First-principles data

An Al vacancy (V_{Al}) in corundum (alumina) (charge 0, spin 3/2, about C3 symmetry, nucleus: O with 3 Al at 1.76 to 1.86 Å, 2.81 Å from the atom with the most spin, mean of 3 alike) was studied in HSE06 hybrid DFT (remark: the ground state is unsure), where its smallest-magnitude principal value of the ¹⁷O hyperfine tensor equals 0.41 MHz, its intermediate-magnitude principal value of the ¹⁷O hyperfine tensor equals 0.69 MHz, its oxygen-17 hyperfine interaction tensor eigenvalue farthest from zero equals -4.65 MHz and its core-polarization contribution to the ¹⁷O isotropic hyperfine coupling constant equals 1.39 MHz.
As incorporated on the Hf sublattice (As_{Hf}) in baddeleyite-type hafnium oxide (charge -2, spin 1/2, about C1 symmetry, nucleus: O with 1 As at 1.86 Å and 2 Hf at 2.02 to 2.16 Å, 1.86 Å from the atom with the most spin) was studied in HSE06 hybrid DFT (remark: this charge is never the stable one), where its smallest-magnitude principal value of the ¹⁷O hyperfine tensor equals -0.09 MHz, its intermediate-magnitude principal value of the ¹⁷O hyperfine tensor equals -0.22 MHz, its oxygen-17 hyperfine interaction tensor eigenvalue farthest from zero equals -26.1 MHz and its core-polarization contribution to the ¹⁷O isotropic hyperfine coupling constant equals 6.39 MHz.
Within HSE06 hybrid DFT, C on Si's site next to interstitial Cu in alpha-quartz SiO2 (P3221) (charge +2, spin 1/2, about C1 symmetry, nucleus: O with 2 Si at 1.65 to 1.68 Å and 1 Cu at 2.14 Å, 2.14 Å from the atom with the most spin) is found to have a smallest-magnitude principal value of the ¹⁷O hyperfine tensor of -28.7 MHz, an intermediate-magnitude principal value of the ¹⁷O hyperfine tensor of -28.7 MHz, an oxygen-17 hyperfine interaction tensor eigenvalue farthest from zero of -64.9 MHz and a core-polarization contribution to the ¹⁷O isotropic hyperfine coupling constant of 9.04 MHz.
Within HSE06 hybrid DFT, an interstitial N atom (N_{i}) in monoclinic zirconia (charge -2, spin 1/2, about C1 symmetry, nucleus: O with 4 Zr at 2.09 to 2.87 Å, 2.42 Å from the atom with the most spin) (remark: this charge is never the stable one) is found to have a smallest-magnitude principal value of the ¹⁷O hyperfine tensor of 0.92 MHz, an intermediate-magnitude principal value of the ¹⁷O hyperfine tensor of 2.25 MHz, an oxygen-17 hyperfine interaction tensor eigenvalue farthest from zero of -6.79 MHz and a core-polarization contribution to the ¹⁷O isotropic hyperfine coupling constant of 2.45 MHz.